DFT results

With MACE-MPA-0 (machine-learned potential), we obtain for C11b WSi2 (-1.5% (100) biaxial strain) a lowest ω_opt(Γ) (< 0 if imaginary) of 250.3 cm^-1.
With GGA-PBEsol, we obtain for Cs4As3Cl3 in Cm (+2% biaxial strain in the (001) plane) an average volume per atom of 41 Å^3/atom.